First-principles data

Q: What does PBE give for MnCoSn2O6 in R3, rhombohedral (biaxially strained by +3% in the (0001) plane) (remark: not the ground state; doubtful)?
A: The mean density of states in a window of roughly ±0.2 eV centred on E_F is 0.098 states/eV per atom and the degree of spin polarisation around E_F is 42.79 %.

Q: What does r2SCAN give for Ta2Nb3C5 in C2/m, monoclinic?
A: The mean density of states in a window of roughly ±0.2 eV centred on E_F is 0.312 states/eV per atom.

Task: estimate the SCAN result for CaCuO2 in P4/mmm, tetragonal.
Answer: mean density of states in a window of roughly ±0.2 eV centred on E_F 0.171 states/eV per atom and avg. Fermi velocity v_F 6.867 10⁵ m/s

Task: estimate the r2SCAN result for MgPt in R-3m.
Answer: mean density of states in a window of roughly ±0.2 eV centred on E_F 0.412 states/eV per atom, avg. Fermi velocity v_F 8.609 10⁵ m/s and relative energy vs. the P213 polymorph 155.8 meV per atom

Q: What does PBEsol give for MgAlCH in P4/mmm, tetragonal?
A: The mean density of states in a window of roughly ±0.2 eV centred on E_F is 0.112 states/eV per atom.

Task: estimate the PBEsol result for W2Si3Ge in Amm2, orthorhombic (+2.4% biaxial strain parallel to (001), zero out-of-plane strain).
Answer: mean density of states in a window of roughly ±0.2 eV centred on E_F 0.122 states/eV per atom, total energy per atom referenced to zero strain 25.16 meV per atom and mean in-plane stress σ_∥ (positive = tensile) 11.58 GPa

Q: What does PBE give for Ti2Ru4IrAl3 in P4mm, tetragonal (biaxially strained by -2.4% in the (001) plane) (remark: doubtful: the k-mesh, or the interpolation on it, may be too coarse)?
A: The mean density of states in a window of roughly ±0.2 eV centred on E_F is 0.434 states/eV per atom.

Task: estimate the revPBE result for CoNi2Cu in P2/m, monoclinic.
Answer: mean density of states in a window of roughly ±0.2 eV centred on E_F 1.292 states/eV per atom, avg. Fermi velocity v_F 2.416 10⁵ m/s, degree of spin polarisation around E_F -73.13 % and largest atomic spin magnetic moment 1.677 μB

Q: What does PBEsol give for TaNbSe8 in P422, tetragonal?
A: The mean density of states in a window of roughly ±0.2 eV centred on E_F is 0.258 states/eV per atom.

Q: What does PBE give for CaNiOS in Pmmm, orthorhombic?
A: The mean density of states in a window of roughly ±0.2 eV centred on E_F is 0.561 states/eV per atom, the avg. Fermi velocity v_F is 3.547 10⁵ m/s, the degree of spin polarisation around E_F is -59.86 % and the largest atomic spin magnetic moment is 0.659 μB.

Q: What does PBEsol give for MoSiC2 in P-4m2, tetragonal?
A: The mean density of states in a window of roughly ±0.2 eV centred on E_F is 0.668 states/eV per atom and the avg. Fermi velocity v_F is 3.937 10⁵ m/s.

Task: estimate the rVV10 result for NbMoSSe3 in P3m1, trigonal.
Answer: mean density of states in a window of roughly ±0.2 eV centred on E_F 0.483 states/eV per atom